According to RPBE, an isolated Pt adatom on Ni(100) has a d_min(adatom–Ni) at the saddle point of the lowest-energy hopping path of 2.35 Å, a Δz from the clean surface's topmost atom, at the saddle point of the hop with the lowest activation energy of 1.88 Å, a Bader charge at the transition state of the lowest-barrier hop of -0.41 e and an absolute Hirshfeld spin moment of the adatom at the saddle point of the easiest hop of 0.44 μB.